DFT results

| Crystal | Symmetry | Case | Method | Theoretical electronic band gap [eV] |
|---|---|---|---|---|
| CoCuAl<sub>2</sub> | Fm-3m, #225 | (110) surface plane, 6.1 Å film | HSE06 hybrid DFT | 0.00 |
| NbPdGa | I4mm | (110) surface, 10.2 Å film | r2SCAN meta-GGA | 0.00 |
| PdGaO<sub>2</sub> | R-3m, #166 | (11-20) surface plane, 5.9 Å film | HSE06 hybrid DFT | 0.66 |
| Hg<sub>2</sub>Zn<sub>2</sub>S<sub>2</sub>TeSe | Cm, #8 | - | DFT-LDA | 0.00 |
| MgCdTaPd<sub>9</sub> | I4/mmm, #139 | - | HSE06 hybrid DFT | 0.00 |
| MgLaSn | P4/nmm, #129 | (100) surface plane, 13.8 Å film | HSE06 hybrid DFT | 0.00 |
| NiPdAuZn<sub>3</sub> | I4/mmm, #139 | - | HSE06 hybrid DFT | 0.00 |
| V<sub>6</sub>Ir<sub>3</sub>Rh | Amm2, #38 | - | r2SCAN meta-GGA | 0.00 |
| ScWN<sub>3</sub> | P2<sub>1</sub>/m, #11 | - | HSE06 hybrid DFT | 2.63 |
| WMo<sub>2</sub>Se<sub>4</sub>Te<sub>2</sub> | Cm, #8 | isolated sheet, 1 layer | HSE06+D3(BJ) | 1.79 |
| HfCuGeSi | P4/nmm | (101) surface, 10.3 Å film | HSE06 hybrid DFT | 0.00 |
| Mg<sub>2</sub>AgAlS<sub>4</sub> | I-42m, #121 | (100) surface plane, 8.5 Å film | HSE12s | 2.50 |
| PtGaAl<sub>4</sub> | I4<sub>1</sub>/amd, #141 | (110) surface plane, 6.3 Å film | r2SCAN meta-GGA | 0.00 |
| Sc<sub>4</sub>C<sub>2</sub>SSe | P-6m2, #187 | - | DFT-LDA | 0.00 |
| CaNi<sub>4</sub>Si<sub>2</sub> | P4<sub>2</sub>/mnm, #136 | (001) surface plane, 3.6 Å film | SCAN+rVV10 | 0.00 |
| MgZn<sub>6</sub>Ga<sub>2</sub> | Immm, #71 | (010) surface plane, 3.7 Å film | r2SCAN meta-GGA | 0.00 |